Calculated properties

We ran PBEsol (partly with r2SCAN force constants) + T-matrix and Boltzmann transport on the point defect Cd_Si in 3C-SiC (net charge: +1, unpaired electrons: 3, free-carrier scattering omitted) (remark: the same calculation in r2SCAN missed its lab check on dopants that give free carriers; the defect's scattering is probably a little low; leaves out scattering by the defect's spin or reorientation; may not be converged in the phonon mesh; rough, as it's largely extrapolated to long waves; from a small supercell, whose images affect the defect strongly; sensitive to a small gap between the defect's levels) and found that its phonon heat conductivity for 1 × 10²¹ defects per cubic centimeter at 300 K is 55.7 W m⁻¹ K⁻¹.